First-principles data

Compound; System; Theory; Remark; Packing density with the lowest energy per molecule (out of 3.85, 4.81 and 5.5) [molecules/nm²]
pristine Ni(111); ordered monolayer of the alkyne C10H18 (R-C≡CH → RCC* + ½ H2, R = octyl); r²SCAN+rVV10 on rev-vdW-DF2 geometries; this kind of calculation missed its lab check; 4.81